DFT results

Sn₄Ge₇Si (space group P3m1), -3% biaxial strain in the (0001) plane by r²SCAN -> (0001) out-of-plane strain 1.325 %
TiPdAl (space group P63/mmc), +1% biaxial strain in the (0001) plane by r²SCAN -> (0001) out-of-plane strain -1.059 %
Be₂FrBO₃F₂ (space group R32), +1% biaxial strain in the (0001) plane by r²SCAN -> (0001) out-of-plane strain -1.094 %
In₄Cu₂Ni (space group R3̄m), +3% biaxial strain in the (0001) plane by r²SCAN -> (0001) out-of-plane strain -3.127 %
AcLi₂NaP₂ (space group P3̄m1), -3% biaxial strain in the (0001) plane by r²SCAN -> (0001) out-of-plane strain 1.660 %
r-BN (space group R3m), +1.5% biaxial strain in the (0001) plane by r2SCAN+rVV10 -> (0001) out-of-plane strain 0.088 %
Zr₂N₂Te (space group P6₃/mmc), -2% biaxial strain in the (0001) plane by r²SCAN -> (0001) out-of-plane strain 1.499 %
Al₆N₅P (space group P31m), -2.4% biaxial strain in the (0001) plane by r²SCAN -> (0001) out-of-plane strain 1.268 %
Al₂B₃N₅ (space group R3m), -0.75% biaxial strain in the (0001) plane by r²SCAN -> (0001) out-of-plane strain 0.176 %
Al₂Ca₂Se₅ (space group P3̄m1), +1% biaxial strain in the (0001) plane by HSE06+D3 -> (0001) out-of-plane strain -0.789 %
PtZrS₃Te (space group P3m1), +1% biaxial strain in the (0001) plane by r2SCAN+D3(BJ) -> (0001) out-of-plane strain -0.924 %
MgCd2Hg2Te5 (space group R3m), +2% biaxial strain in the (0001) plane by r²SCAN -> (0001) out-of-plane strain -1.579 %